Relaxed structures from a DFT study of CHN(CH)CHCHN adsorbed on Co/Si-terminated CoSi2(110)

They can include metastable forms and reference structures, such as a clean host or a free molecule. Learned potentials proposed many of the starting structures, and made any amorphous part.

A slab (C4Co30H4N2Si60), relaxed in rev-vdW-DF2 with the first 54 atoms held:
100
Lattice="11.3475 0 0 -3.7825 10.6985 0 0 0 25" pbc="T T F"
Co 0 0 6
Si 6.935 0.446 6
Si 9.456 1.337 6
Co 5.043 1.783 6
Si 0.63 2.229 6
Si 3.152 3.12 6
Co -1.261 3.566 6
Si 5.674 4.012 6
Si 8.195 4.904 6
Co 3.783 5.349 6
Si -0.63 5.795 6
Si 1.891 6.687 6
Co -2.522 7.132 6
Si 4.413 7.578 6
Si 6.935 8.47 6
Co 2.522 8.915 6
Si -1.891 9.361 6
Si 0.63 10.253 6
Si 1.261 0.446 7.891
Co 8.195 0.892 7.891
Si 3.783 1.337 7.891
Si 6.304 2.229 7.891
Co 1.891 2.675 7.891
Si 8.826 3.12 7.891
Si 0 4.012 7.891
Co 6.935 4.458 7.891
Si 2.522 4.904 7.891
Si 5.043 5.795 7.891
Co 0.63 6.241 7.891
Si 7.565 6.687 7.891
Si -1.261 7.578 7.891
Co 5.674 8.024 7.891
Si 1.261 8.47 7.891
Si 3.782 9.361 7.891
Co -0.63 9.807 7.891
Si 6.304 10.253 7.891
Co 0 0 9.783
Si 6.935 0.446 9.783
Si 9.456 1.337 9.783
Co 5.043 1.783 9.783
Si 0.63 2.229 9.783
Si 3.152 3.12 9.783
Co -1.261 3.566 9.783
Si 5.674 4.012 9.783
Si 8.195 4.904 9.783
Co 3.783 5.349 9.783
Si -0.63 5.795 9.783
Si 1.891 6.687 9.783
Co -2.522 7.132 9.783
Si 4.413 7.578 9.783
Si 6.935 8.47 9.783
Co 2.522 8.915 9.783
Si -1.891 9.361 9.783
Si 0.63 10.253 9.783
Co 8.158 0.895 11.637
Co 1.887 2.696 11.648
Co 6.924 4.452 11.613
Co 5.714 8.063 11.639
Si 1.253 0.462 11.712
Si 3.778 1.345 11.712
Si 6.263 2.238 11.718
Si 8.81 3.114 11.671
Si -0.029 4.009 11.706
Si 2.548 4.923 11.704
Si 5.062 5.82 11.66
Co 0.634 6.221 11.663
Si 7.561 6.678 11.667
Si -1.255 7.548 11.664
Si 1.271 8.44 11.66
Si 3.797 9.366 11.658
Co -0.632 9.806 11.739
Si 6.314 10.307 11.713
Si 0.614 2.339 13.534
Si 3.12 3.219 13.527
Co 9.985 3.548 13.55
Si 8.13 4.889 13.542
Co 3.881 5.422 13.538
Si -0.692 5.772 13.499
Si 1.955 6.706 13.495
Co 8.785 7.095 13.512
Si 4.469 7.625 13.531
Si 6.96 8.52 13.538
Co 2.577 8.914 13.498
Co -0.02 0.129 13.624
Si 6.913 0.471 13.556
Si 9.369 1.325 13.572
Co 4.979 1.871 13.621
Si 5.715 4.043 13.565
Si -1.92 9.275 13.557
Si 0.709 10.197 13.558
N 1.806 2.966 14.689
C 3.948 0.539 14.995
C -2.157 10.424 14.993
N 2.651 0.522 15.486
H 4.662 0.847 15.776
H -2.899 10.206 15.779
C 1.898 2.699 16.061
C 2.31 1.498 16.489
H 1.624 3.49 16.767
H 2.407 1.21 17.538

A slab (C4Co30H4N2Si60), relaxed in rev-vdW-DF2 with the first 54 atoms held:
100
Lattice="11.3475 0 0 -3.7825 10.6985 0 0 0 25" pbc="T T F"
Co 0 0 6
Si 6.935 0.446 6
Si 9.456 1.337 6
Co 5.043 1.783 6
Si 0.63 2.229 6
Si 3.152 3.12 6
Co -1.261 3.566 6
Si 5.674 4.012 6
Si 8.195 4.904 6
Co 3.783 5.349 6
Si -0.63 5.795 6
Si 1.891 6.687 6
Co -2.522 7.132 6
Si 4.413 7.578 6
Si 6.935 8.47 6
Co 2.522 8.915 6
Si -1.891 9.361 6
Si 0.63 10.253 6
Si 1.261 0.446 7.891
Co 8.195 0.892 7.891
Si 3.783 1.337 7.891
Si 6.304 2.229 7.891
Co 1.891 2.675 7.891
Si 8.826 3.12 7.891
Si 0 4.012 7.891
Co 6.935 4.458 7.891
Si 2.522 4.904 7.891
Si 5.043 5.795 7.891
Co 0.63 6.241 7.891
Si 7.565 6.687 7.891
Si -1.261 7.578 7.891
Co 5.674 8.024 7.891
Si 1.261 8.47 7.891
Si 3.782 9.361 7.891
Co -0.63 9.807 7.891
Si 6.304 10.253 7.891
Co 0 0 9.783
Si 6.935 0.446 9.783
Si 9.456 1.337 9.783
Co 5.043 1.783 9.783
Si 0.63 2.229 9.783
Si 3.152 3.12 9.783
Co -1.261 3.566 9.783
Si 5.674 4.012 9.783
Si 8.195 4.904 9.783
Co 3.783 5.349 9.783
Si -0.63 5.795 9.783
Si 1.891 6.687 9.783
Co -2.522 7.132 9.783
Si 4.413 7.578 9.783
Si 6.935 8.47 9.783
Co 2.522 8.915 9.783
Si -1.891 9.361 9.783
Si 0.63 10.253 9.783
Co 8.196 0.881 11.643
Co 1.889 2.672 11.635
Co 6.94 4.487 11.626
Co 5.678 8.011 11.633
Si 3.811 9.363 11.641
Si 1.26 0.44 11.7
Si 3.791 1.37 11.7
Si 6.325 2.251 11.658
Si 8.806 3.116 11.652
Si -0.002 3.994 11.692
Si 2.509 4.915 11.72
Si 5.027 5.803 11.694
Co 0.616 6.238 11.666
Si 7.592 6.703 11.715
Si -1.268 7.596 11.726
Si 1.27 8.461 11.725
Co -0.63 9.822 11.674
Si 6.323 10.238 11.691
Si 0.731 10.354 13.446
Si 9.469 1.272 13.538
Co 5.115 1.915 13.52
Si 0.606 2.193 13.515
Si 3.144 3.152 13.517
Co 10.021 3.486 13.503
Si -0.692 5.685 13.491
Co 2.647 8.992 13.499
Si 6.948 0.521 13.61
Si 5.725 4.114 13.562
Si 8.177 4.896 13.571
Co 3.786 5.377 13.558
Si 1.862 6.786 13.609
Si 4.45 7.577 13.58
Si 6.895 8.44 13.55
Co 7.576 10.638 13.561
Co -2.499 7.141 13.661
Si -1.765 9.403 13.652
N -0.41 9.909 14.743
C 0.415 6.317 14.925
C -1.654 7.539 15.258
H 0.838 5.562 15.607
N -0.387 7.284 15.658
H -2.158 8.173 16.008
C 0.152 9.554 15.975
C 0.231 8.288 16.446
H 0.666 10.356 16.517
H 0.8 8.003 17.33

A slab (C4Co30H4N2Si60), relaxed in rev-vdW-DF2 with the first 54 atoms held:
100
Lattice="11.3475 0 0 -3.7825 10.6985 0 0 0 25" pbc="T T F"
Co 0 0 6
Si 6.935 0.446 6
Si 9.456 1.337 6
Co 5.043 1.783 6
Si 0.63 2.229 6
Si 3.152 3.12 6
Co -1.261 3.566 6
Si 5.674 4.012 6
Si 8.195 4.904 6
Co 3.783 5.349 6
Si -0.63 5.795 6
Si 1.891 6.687 6
Co -2.522 7.132 6
Si 4.413 7.578 6
Si 6.935 8.47 6
Co 2.522 8.915 6
Si -1.891 9.361 6
Si 0.63 10.253 6
Si 1.261 0.446 7.891
Co 8.195 0.892 7.891
Si 3.783 1.337 7.891
Si 6.304 2.229 7.891
Co 1.891 2.675 7.891
Si 8.826 3.12 7.891
Si 0 4.012 7.891
Co 6.935 4.458 7.891
Si 2.522 4.904 7.891
Si 5.043 5.795 7.891
Co 0.63 6.241 7.891
Si 7.565 6.687 7.891
Si -1.261 7.578 7.891
Co 5.674 8.024 7.891
Si 1.261 8.47 7.891
Si 3.782 9.361 7.891
Co -0.63 9.807 7.891
Si 6.304 10.253 7.891
Co 0 0 9.783
Si 6.935 0.446 9.783
Si 9.456 1.337 9.783
Co 5.043 1.783 9.783
Si 0.63 2.229 9.783
Si 3.152 3.12 9.783
Co -1.261 3.566 9.783
Si 5.674 4.012 9.783
Si 8.195 4.904 9.783
Co 3.783 5.349 9.783
Si -0.63 5.795 9.783
Si 1.891 6.687 9.783
Co -2.522 7.132 9.783
Si 4.413 7.578 9.783
Si 6.935 8.47 9.783
Co 2.522 8.915 9.783
Si -1.891 9.361 9.783
Si 0.63 10.253 9.783
Si 1.308 0.405 11.634
Co 1.902 2.646 11.635
Si 7.543 6.773 11.647
Si -1.262 7.633 11.615
Co 5.631 8.002 11.595
Co -0.584 9.826 11.62
Si 6.325 10.169 11.615
Co 8.195 0.886 11.716
Si 3.846 1.372 11.725
Si 6.339 2.277 11.684
Si 8.847 3.126 11.691
Si -0.015 3.963 11.702
Co 7.027 4.521 11.731
Si 2.463 4.899 11.686
Si 5.017 5.786 11.716
Co 0.54 6.206 11.706
Si 1.282 8.45 11.717
Si 3.768 9.348 11.675
Si 9.707 1.058 13.409
Si 0.759 1.963 13.541
Si 3.154 3.11 13.549
Co 3.643 5.389 13.533
Co -2.605 7.672 13.472
Co 2.557 8.975 13.543
Co -3.615 10.375 13.51
Co 5.151 1.915 13.606
Co 10.212 3.184 13.62
Si 5.565 4.141 13.565
Si 1.769 6.762 13.641
Si 4.388 7.576 13.571
Si 0.726 10.356 13.559
Si 7.103 0.461 13.732
Si 8.089 5.434 13.666
Si 6.619 8.407 13.659
Si -0.651 6.467 13.783
Si -1.495 9.622 13.794
N -1.606 4.972 14.345
C 6.689 1.905 14.911
C 6.962 4.421 14.856
N 7.544 3.096 15.09
C 9.853 4.017 15.359
C 8.85 2.998 15.483
H 6.721 4.917 15.813
H 6.264 1.583 15.879
H 9.096 2.135 16.108
H -0.653 4.061 16.053
